crystal; system; functional; remark; ΔE vs. 0.75 SrTiO3 (perovskite) + 0.25 SrZrO3 (perovskite) [meV per formula unit]
Ti-site-substituted SrTiO3 in the perovskite structure (1 Zr per 4 f.u.); stress-free; PBEsol; not checked against measurements; 56.7
Ti-site-substituted SrTiO3 in the perovskite structure (2 Zr per 8 f.u.); one quasi-random cell, stress-free; PBEsol; not checked against measurements; 60.3
coherent, periodic (111) multilayer of perovskite-phase SrTiO3 and SrZrO3; 3 and 1 cation planes in turn, stress-free; r2SCAN+rVV10; not checked against measurements; 63.4